Simulation summary

1. Ra3ScPo2S3(11-20) surface (space group P6_3/mcm): r2SCAN+rVV10 work function φ 1.9 eV
2. rubidium cobalt sulfide RbCoS2 (space group C2/c), (010) facet: r2SCAN+rVV10 work function φ 4.0 eV
3. B2 MgPd(210) surface: DFT (r2SCAN) work function φ 3.8 eV
4. ZrVSe (space group I4/mmm), (001) surface: r2SCAN+rVV10 work function φ 2.5 eV
5. cobalt sulfide Co2S (space group Fm-3m), (111) facet, non-spin-polarized: DFT-PBE work function φ 4.2 eV
6. scandium gold silicide ScAuSi (space group P-6m2), (0001) facet, alternative slab cut: DFT-PBE work function φ 2.5 eV
7. Heusler Au2ZrIn (space group Fm-3m), (111) surface: DFT (r2SCAN) work function φ 4.6 eV
8. Lu-Ir compound Lu5Ir3 (space group P6_3/mcm), (10-12) facet: DFT (r2SCAN) work function φ 3.4 eV